Task: estimate the r²SCAN+rVV10 result for monoclinic Hf₄SrS₈ in C2/m.
Answer: bandgap calculated with spin–orbit coupling (SOC) 0.00 eV

Q: What does HSE give for tetragonal GaIr₂BaAs in I4mm?
A: The bandgap calculated with spin–orbit coupling (SOC) is 0.00 eV.

Q: What does r²SCAN give for trigonal Cm₂CF₂ in P3̄m1?
A: The bandgap calculated with spin–orbit coupling (SOC) is 1.05 eV.

Q: What does HSE give for BaPdPtAs2 in I4/mmm?
A: The bandgap calculated with spin–orbit coupling (SOC) is 0.00 eV.

Q: What does r²SCAN give for orthorhombic Au₂Ag₃Mg in Cmmm?
A: The bandgap calculated with spin–orbit coupling (SOC) is 0.00 eV.

Task: estimate the r²SCAN result for tetragonal Ga₄Cu₃IrY₂ in P4̄m2.
Answer: bandgap calculated with spin–orbit coupling (SOC) 0.00 eV

Task: estimate the r²SCAN+rVV10 result for Ba9Bi3N2 in P-3m1.
Answer: bandgap calculated with spin–orbit coupling (SOC) 0.00 eV

Task: estimate the r²SCAN result for orthorhombic Cr₂PaB₆ in Immm.
Answer: bandgap calculated with spin–orbit coupling (SOC) 0.00 eV